We ran r2SCAN+rVV10 on the band of the Si-O stretch of O bonded to Hf and Si (mixed with the Hf-O stretch of O bonded to Hf and Si; one mode per cell) at the reacting site after the step Hf(NEtMe)4 → Hf(NEtMe)3* + NEtMe* on siloxane-terminated α-quartz SiO2(0001) (1.4 nm² cell) (remark: such values missed their lab check in r2SCAN+rVV10; the product may have lower forms) and found that its band position (harmonic approximation) is 924 cm^-1 and its harmonic frequency with H replaced by D is 925 cm^-1.

When a Ge vacancy near the interface of SiO2 on relaxed Si0.25Ge0.75(001) (3.3 Å into the Si0.25Ge0.75 from interface 2, at a site bonded to 3 Ge + 1 Si) is calculated with HSE06 (remark: one site in one model; one charge is only metastable; a nearby site is lower; a lower state of another sort isn't counted; this method missed its lab check), the vertical CTL from q = -2 to q = -3 with respect to the Si0.25Ge0.75 VBM is 1.17 eV, the ionic relaxation energy in charge state -3 after a vertical transition from charge state -2 is 0.03 eV, the vertical CTL from q = -3 to q = -2 with respect to the Si0.25Ge0.75 VBM is 1.00 eV, the ionic relaxation energy in charge state -2 after a vertical transition from charge state -3 is 0.14 eV and the total mass-weighted displacement, -2/-3 is 5.4 amu^½ Å.

We ran LAK on r2SCAN geometries on an In atom (neighbours O at 2.06, 2.08, 2.09, 2.17 and 2.28 Å; nearest metal Zn at 3.12 Å; 6.07 Å from the defect) at an O vacancy holding one H (charge 0; as H on metal; the missing O was bonded to 2 In and 1 Ga; nearest metals Ga at 1.9 Å, In at 2.3 Å, In at 2.4 Å, In at 2.9 Å and Ga at 3.2 Å) in amorphous InGaZnO4 with a low mass density of 5.24 g cm⁻³ (remark: a learned potential made the glass; this form is never the stable one in HSE06) and found that its s-like net spin within the atom's PAW radius is 0.004 electrons, its np↑ − np↓ within the atomic PAW sphere is 0.001 electrons and its d-orbital spin population in the atom's PAW sphere is 0.000 electrons.

When Sc_Hf-Li_i in monoclinic hafnium(IV) oxide (charge +1, spin 1/2, about C1 symmetry, nucleus: O with 3 Hf at 2.03 to 2.18 Å, 2.79 Å from the atom with the most spin) is calculated with HSE06, the ¹⁷O principal hyperfine coupling constant (smallest in magnitude) is -0.13 MHz, the principal component of A(¹⁷O) with the second-largest magnitude is -0.50 MHz, the ¹⁷O A-tensor eigenvalue of largest magnitude is -19.3 MHz and the core-polarisation term of the isotropic ¹⁷O HFCC is 5.24 MHz.

When 4H-SiC (P63mc) with a substitutional Zn concentration of 3.0×10²¹/cm³ (6.25% of Si lattice sites) (periodic array of neutral dopants, site beside 4 C (hexagonal), at the undoped r2SCAN lattice, site symmetry 3m, no spin-orbit coupling) is calculated with TASK on r2SCAN geometries (remark: not checked against measurements; another form is close in energy, and other methods may prefer it; its carriers are neither clearly free nor bound; the valence band edge is ill-defined), the computed majority-spin in-gap impurity band centroid above the valence band edge is 0.25 eV, the computed minimum energy E_min of the impurity-derived majority-spin gap states (vs. VBM) is -0.26 eV, the computed top of the majority-spin in-gap impurity band relative to the VBM is 0.63 eV, the majority-spin in-gap impurity band (IB) filling factor is 39 %, the Zn-projected weight of the in-gap impurity band (majority spin) is 18 % and the weight on the first coordination shell of Zn of the majority-spin impurity band (IB) within the bandgap is 55 %.

We ran rev-vdW-DF2 on the reaction NO* → N* + O* on Al/Cu-terminated θ-CuAl2(101) and found that its stretched N-O bond length in the TS geometry (bond breaking) is 1.75 Å, its absolute value of the transition-state imaginary frequency, frozen slab is 447 cm^-1, its q_ads(TS), net Bader charge is -2.70 e and its change in forward activation energy on including zero-point energy is -0.03 eV.

When Ir at the Cu(111)/bcc Ta(110) coincidence interface (one solute atom per 0.78 nm², matched at 14:10 surface cells, rotated by 10.2°, Ta strained by 3.1% and -2.7%) is calculated with RPBE (remark: the same calculation in r2SCAN missed its lab check; an idealized interface, with no sites tried inside the Ta; the conductor would break within itself first), the Rice-Wang change in work of separation per solute atom, solute on the Ta fracture surface (negative if embrittling) is -0.25 eV.

We ran PBEsol on Bi at the Mo(110)/α-Al2O3(0001) coincidence interface with Al-terminated α-Al2O3 (one solute atom per 0.77 nm², matched at 11:4 surface cells, rotated by 7.1°, Al2O3 strained by 2.4% and -3.9%) (remark: not checked against measurements; an idealized interface, with no sites tried inside the Al2O3; the cell's two interfaces act on each other across the thin layer) and found that its E_seg at the most favorable segregation site, relative to a substitutional site in bulk Mo (negative if bound) is -1.90 eV.

We ran r2SCAN on HSE06 geometries on Ge_Zr-Hf_Zr in monoclinic zirconium(IV) oxide (charge -1, spin 1/2, about C1 symmetry, nucleus: O with 1 Ge at 1.84 Å, 1 Zr at 2.07 Å and 1 Hf at 2.15 Å, 1.84 Å from the atom with the most spin) (remark: this charge is never the stable one) and found that its ¹⁷O quadrupole coupling constant is -3.69 MHz and its spin density integrated over the atom's Voronoi cell is 0.076 electrons.

We ran r2SCAN ΔSCF on r2SCAN+rVV10 geometries on a C atom (in C8H21N2Si; bonded to 2 H, N and C; one of 4 alike) of reacted SiH2(NEt2)2 (split into C8H21N2Si (on Co and Si) and H (on Co)) on bare CoSi2(111), ending in a Si-Co-Si trilayer (coverage 0.91 per nm²) (remark: not checked against measurements; other products may be lower) and found that its core-level C 1s binding-energy shift (relative to C bonded to 2 H, N and C in gaseous SiH2(NEt2)2, after adding the adsorbate-free surface's work function) is 0.07 eV.

We ran r2SCAN-D4//ωB97X-D3(BJ) on the gas-phase adduct of TaBr5 with H2O2 preceding protonolysis to Ta(OOH)Br4 and HBr (singlet) (remark: not checked against measurements) and found that its enthalpy minus the summed enthalpies of the isolated reactants, all at 298 K is -66.0 kJ/mol.

We ran RPBE//rev-vdW-DF2 on the reaction EtCpH* → (EtCp)* + H* on Al-terminated Ni2Al3(10-11) (EtCpH: 1-ethylcyclopentadiene) and found that its activation energy from the adsorbed reactant is 0.48 eV and its saddle-point energy with respect to the gaseous reactant is -0.26 eV.

We ran r2SCAN+rVV10 on an isolated Bi adatom on Mo(211) (remark: the slab's magnetism may be an artefact) and found that its nearest-neighbour distance to Mo at the saddle point for the most facile hop is 2.86 Å, its transition-state height above the clean surface's topmost atom, for the lowest-barrier hop is 1.71 Å, its Bader partial charge at the lowest-barrier hop's transition state is -0.34 e and its adatom local spin magnetic moment, magnitude, by Hirshfeld analysis at the saddle of the minimum-barrier hop is 0.01 Bohr magnetons.

When a Zn atom (bonded to 5 O at 1.98 to 2.19 Å) in amorphous In-Ga-Zn oxide (In:Ga:Zn = 1:3:6) (defect-free, quenched sample 5) is calculated with HSE06 on r2SCAN geometries (remark: such values missed their lab check; a learned potential made the glass), the ⁶⁷Zn C_Q is 9.9 MHz.

We ran LAK + Landauer transport on the fcc Rh Σ7(321)[-111] symmetric tilt GB with W solute (substituting for Rh, 3.7 solute atoms per nm²) (remark: the same calculation in r2SCAN missed its lab check on pure metals' clean boundaries; the solute hardly binds there; the solute's site lies off the boundary plane; may not be converged) and found that its ΔRA relative to the clean boundary is 0.174 fΩ m², its RA is 0.669 fΩ m², its 1 − T̄ (T̄ = mean electron transmission probability) is 60.9 % and its conductance per area from the Landauer formula is 0.9102 ×10¹⁵ S/m².

When dissociation of adsorbed Si2Cl6 into adsorbed SiCl2SiCl3 and adsorbed Cl on Ni-terminated δ-Ni2Si(100), axes ordered b < a < c, at a CO precoverage of 3.8 nm⁻² (1.05 nm² cell) is calculated with optB88-vdW//rev-vdW-DF2 (remark: the same calculation in rev-vdW-DF2 missed its lab check on clean surfaces' barriers; the layer rearranges into a higher form than its reference, and a lower one may exist; DFT didn't follow the whole path), the activation energy from the adsorbed reactant is 0.45 eV.

When the reaction CH3OH* → CH2OH* + H* on Ru(10-15) precovered with 2.4 Me-amd per nm² (1.69 nm² cell, Me-amd: N,N'-dimethylacetamidinate) is calculated with rev-vdW-DF2, the stretched C-H bond length in the TS geometry (bond breaking) is 1.48 Å, the absolute value of the transition-state imaginary frequency, frozen slab is 940 cm^-1, the q_ads(TS), net Bader charge is -0.18 e and the change in forward activation energy on including zero-point energy is -0.17 eV.

We ran HSE06 (relaxed in HSE06) on an O vacancy holding one H in amorphous In-W oxide (In:W = 14:1) (remark: a learned potential made the glass; not checked against measurements; leaves out levels buried in the valence band; some of its traps are shallow in r2SCAN, and may ionise in a larger cell) and found that its σ_sites of the occupied KS defect level, charge -1 is 0.34 eV.

When the reaction HBr* → Br* + H* on Si-terminated NbSi2(10-12) precovered with 6.5 Br per nm² (1.53 nm² cell) is calculated with RPBE//rev-vdW-DF2 (remark: not checked against measurements; the surface itself rearranges), the energy change of the surface reaction, each species adsorbed on its own is -0.16 eV.

When Fe_Ga-Li_Ga in hexagonal gallium mononitride (charge -1, spin 3, about Cs symmetry, nucleus: Ga with 4 N at 1.90 to 1.98 Å, 3.15 Å from the atom with the most spin, mean of 2 alike) is calculated with HSE06 (remark: a state with opposed spins is lower; not HSE06's ground state; the isotropic part lacks core polarization), the ⁶⁹Ga A-tensor eigenvalue of least magnitude is 10.0 MHz, the intermediate-magnitude principal value of the ⁶⁹Ga hyperfine tensor is 10.6 MHz and the principal value of A(⁶⁹Ga) with the greatest magnitude is 14.0 MHz.

When the point defect Nb_C in cubic diamond (carbon) (charge -1, spin 1, about Td symmetry, nucleus: C with 4 C at 1.53 to 1.55 Å, 4.38 Å from the atom with the most spin, mean of 12 alike) is calculated with DD-PBE0 on HSE06 geometries, the isotropic ¹³C hyperfine coupling constant is 2.36 MHz, the b(¹³C) (where A∥ = a + 2b) is 0.22 MHz and the spin density integrated over the atom's Voronoi cell is 0.001 electrons.

We ran RPBE on rescaled r2SCAN geometries on F at a vacancy trap on the B sublattice of niobium diboride (P6/mmm, #191) (F next to 1 B, including the vacancy's formation, F taken from HF with release of H2, removed B referred to the pure element) (remark: not checked against measurements; the real crystal is probably full of vacancies, unlike this ideal one) and found that its E_sol (no ZPE) is 4.50 eV and its zero-point-corrected dissolution energy (zero-point term from r²SCAN) is 4.46 eV.

We ran LAK ΔSCF on r2SCAN geometries on an O atom (neighbours Ga at 1.88 Å (which has 5 O), Zn at 1.98 Å (6 O), Ga at 1.99 Å (5 O), Zn at 2.13 Å (5 O)) in amorphous Ga-Zn oxide (Ga:Zn = 2:1) (defect-free, quenched sample 3) (remark: not checked against measurements; a learned potential made the glass) and found that its ΔBE(O 1s) relative to the O mean in the defect-free film is -0.77 eV.

When the reaction Ti(N(CH3)2)2Cl2* → Ti(CH3NCH2)(N(CH3)2)Cl2* + H* on Si-terminated C49-TiSi2(021) (axes a < c < b) is calculated with rev-vdW-DF2 (remark: this method missed its lab check; the barrier may be too low, as DFT didn't follow the whole path), the activation energy from the adsorbed reactant is 0.75 eV and the saddle-point energy with respect to the gaseous reactant is -0.94 eV.